DFT results

crystal & symmetry & system & theory & remark & result & observed \\
\hline
rhombohedral ordered AlAs$_{0.5}$Sb$_{0.5}$ & R3m & - & RPBE & - & mean atomic volume 27.4 Å^3/atom & - \\
Ca2Ta2O7 & Fd-3m & - & GGA-PBEsol & - & calculated electronic band gap 2.41 eV & - \\
rhombohedral ZnMgSi$_{2}$O$_{6}$ & R3 & - & SevenNet-0+D3(BJ) (machine-learned potential) & - & mean atomic volume 9.0 Å^3/atom & - \\
Hf2TiO6 & P-3m1 & - & GGA-PBEsol & - & harmonic average of the effective mass of holes over crystal directions 0.692 m_0 & - \\
Na6Cr2O8BrCl & P4mm & - & LDA & - & calculated lowest direct band-gap energy E$_{dir}$ 2.792 eV & - \\
beta-yttrium disilicate & C2/m & - & GGA-PBE & - & CBM effective mass 0.52 m_0 & - \\
tetragonal ZrTi$_{3}$CrN$_{5}$ & I4mm & (001) plane strained biaxially by -2.4% & GGA-PBEsol & - & a 2.960 Å; lattice parameter c 21.48 Å; ρ 6.300 g/cm3; mean NN distance 2.059 Å; shortest center-to-vertex distance in the Ti coordination polyhedron 2.003 Å; longest Ti bond length in the first coordination shell 2.275 Å & - \\
orthorhombic Cd$_{3}$Au$_{2}$Ni$_{3}$ & Pmmm & - & GGA-PBEsol & doubtful & density of states within about 0.2 eV of the Fermi energy 0.422 states/eV per atom & - \\
fct PtCo & - & under 3 GPa & GGA-PBEsol & - & calculated electronic band gap 0.00 eV & PtCo (phase not stated) at ambient pressure: band gap = 0 eV (metallic, no gap) \\
BN & F-43m & -2% biaxial strain in the (001) plane & GGA-PBE & - & total (electronic + ionic) dielectric constant 6.8 & unstrained BN (cubic, F-43m): static permittivity = 7.1 (300 K, IR reflectivity) \\
orthorhombic PdPtSi$_{2}$ & Pmn2$_{1}$ & (010) plane strained biaxially by +2%, remaining dimensions unchanged & r²SCAN & - & calculated electronic band gap 0.00 eV & - \\
GeSi3 & Pmc21 & +2.25% shear strain between [001] and [100] & GGA-PBEsol & - & softest optical mode frequency at q = 0 (negative if unstable) 71.76 cm^-1 & - \\
α-FePO4 & P3121 & - & LDA & not the ground state; doubtful: it includes the strain energy of another functional's geometry & formation energy -2.02 eV per atom & formation enthalpy = -1267 kJ/mol (α, 298 K) \\
monoclinic AlSc$_{3}$O$_{6}$ & Cm & lattice fixed to that of Ga$_{3}$AlO$_{6}$ & GGA-PBE & - & CBM effective mass 1.59 m_0 & - \\
hcp Sn & P63/mmc & at 4.5 GPa & GGA-PBE & doubtful & average electron speed at the Fermi level 13.05 10⁵ m/s & - \\
CaH$_{2}$O$_{2}$ & - & sheet & HSE & - & calculated electronic band gap 5.06 eV & - \\
tetragonal ZrFe$_{2}$BaO$_{6}$ & P4/mmm & - & PW91 & - & density of states within about 0.2 eV of the Fermi energy 0.512 states/eV per atom; spin polarization near the Fermi level -61.06 %; largest local spin magnetic moment μ$_{spin}$ 2.362 μ_B & - \\
Cd3ZnS3Se & R3m & +2.4% biaxial strain in the (10-10) plane, other dimensions held & GGA-PBEsol & - & strain-induced change in total energy 11.63 meV atom⁻¹; average in-plane stress (σ$_{xx}$ + σ$_{yy}$)/2 (tensile > 0) 3.075 GPa & - \\
ThCr2Si2-type Co$_{2}$BaAs$_{2}$ & - & - & PET-OMat-S (machine-learned potential) & - & mean atomic volume 20.0 Å^3/atom & - \\
CoInCu & P3m1 & - & r²SCAN & - & density of states within about 0.4 eV of the Fermi energy 0.464 states/eV per atom; largest local spin magnetic moment μ$_{spin}$ 1.819 μ_B & - \\
TaNbO4 & P21/c & +3.6% biaxial strain in the (100) plane, other dimensions held & SevenNet-l3i5 (machine-learned potential) & - & strain-induced change in total energy 48.57 meV atom⁻¹; average in-plane stress (σ$_{xx}$ + σ$_{yy}$)/2 (tensile > 0) 16.22 GPa & - \\
hexagonal AlBNSb & P$\bar{6}$m2 & - & optB88-vdW & - & mean atomic volume 20.6 Å^3/atom & - \\
elpasolite cesium silver indium chloride & - & uniaxial strain ε = +2% along [111] & GGA-PBEsol & - & CBM effective mass 0.26 m_0 & - \\
Ru2Si & P63/mmc & - & GGA-PBE & - & ρ 9.473 g/cm3; mean NN distance 2.497 Å; a 4.191 Å; lattice parameter c 5.306 Å; mean distance between the Ru site and its first-shell neighbors 2.702 Å & Ru2Si (orthorhombic, Pnma): density = 9.75 g/cm³ \\